First-principles data

We ran r2SCAN+D3(BJ) on Li2AuAs (Fm-3m) and found that its formation energy is -0.53 eV per atom.
We ran PBE on K1 O2 Sb1 (R-3m) and found that its formation energy is -1.21 eV per atom.
When Sn2SSe3 (P-3m1) (P-3m1 order with 25% unlike pairs) is calculated with PBE+rVV10L (remark: doubtful: it includes the strain energy of another functional's geometry), the formation energy is -0.37 eV per atom.
We ran r²SCAN on Al1 Au1 Sn2 (P-3m1) (remark: doubtful: it includes the strain energy of another functional's geometry) and found that its formation energy is -0.05 eV per atom.
We ran PBE+D3(BJ) on In4S3Se3 (P2/m) and found that its formation energy is -0.57 eV per atom.
When Al1 Bi1 Se3 (R3c) is calculated with PBEsol (remark: doubtful: it includes the strain energy of another functional's geometry), the formation energy is -0.52 eV per atom.
We ran SevenNet-l3i5 (machine-learned potential) on Al2 Ca1 Hf1 O6 (Imm2) and found that its formation energy is -3.11 eV per atom.
When cubic Laves phase LuAl2 (Fd-3m) is calculated with PBE, the formation energy is -0.48 eV per atom.
When Ag2 Bi1 Sn1 (P-6m2) is calculated with PET-MAD-S 1.6 (machine-learned potential), the formation energy is 0.20 eV per atom.
We ran PET-OMat-S+D3(BJ) (machine-learned potential) on ordered InSe0.75S0.25 (R3m) and found that its formation energy is -0.51 eV per atom.
When ordered CdS0.5Se0.5 (R3m) (R3m order with 12% unlike pairs) is calculated with PBE, the formation energy is -0.62 eV per atom.
We ran r²SCAN on Mo1 N1 Ti1 (P21/c) (remark: doubtful: it includes the strain energy of another functional's geometry) and found that its formation energy is -0.93 eV per atom.